Q: What does r2SCAN give for the (11-20) surface of AlBN2 (space group P3m1) (7.1 Å film)?
A: The surface energy is 1.2 J/m².